DFT results

intermetallic Rh2IrIn3 (space group Cmmm, no. 65), recoil-free γ-ray resonance absorption by iridium-193 by r2SCAN -> nuclear quadrupole splitting of Ir -0.28 mm/s, EFG V_zz (Ir) -1.75 ×10²¹ V/m², quadrupole asymmetry parameter for iridium 0.47
Pd5Ag4Au (space group P4/mmm), 197Au Mössbauer spectrum by r2SCAN -> nuclear quadrupole splitting of Au -0.11 mm/s, EFG V_zz (Au) -1.05 ×10²¹ V/m², quadrupole asymmetry parameter for gold 0.00
bismuth magnesium iridium oxide BiMgIrO6 (space group P-31c, no. 163), recoil-free γ-ray resonance absorption by iridium-193 by r2SCAN -> nuclear quadrupole splitting of Ir 0.78 mm/s, EFG V_zz (Ir) 5.07 ×10²¹ V/m², quadrupole asymmetry parameter for iridium 0.00
lanthanum silver iridium oxide La2AgIrO6 (space group R-3, no. 148), recoil-free γ-ray resonance absorption by iridium-193 by r2SCAN -> nuclear quadrupole splitting of Ir -4.53 mm/s, EFG V_zz (Ir) -29.4 ×10²¹ V/m², quadrupole asymmetry parameter for iridium 0.08
intermetallic Nb2Pd9Au (space group P4/mmm, no. 123), recoil-free γ-ray resonance absorption by gold-197 by r2SCAN -> nuclear quadrupole splitting of Au 0.45 mm/s, EFG V_zz (Au) 4.24 ×10²¹ V/m², quadrupole asymmetry parameter for gold 0.00
intermetallic NiAuZn (space group P2_1/m, no. 11), recoil-free γ-ray resonance absorption by gold-197 by r2SCAN -> nuclear quadrupole splitting of Au 0.97 mm/s, EFG V_zz (Au) 8.87 ×10²¹ V/m², quadrupole asymmetry parameter for gold 0.40
Ti6AuSb2 (space group P-62m), 197Au Mössbauer spectrum by r2SCAN -> nuclear quadrupole splitting of Au 1.67 mm/s, EFG V_zz (Au) 15.7 ×10²¹ V/m², quadrupole asymmetry parameter for gold 0.00
CaAu2Ge2 (space group I4/mmm), 197Au Mössbauer spectrum by r2SCAN -> nuclear quadrupole splitting of Au -0.39 mm/s, EFG V_zz (Au) -3.64 ×10²¹ V/m², quadrupole asymmetry parameter for gold 0.00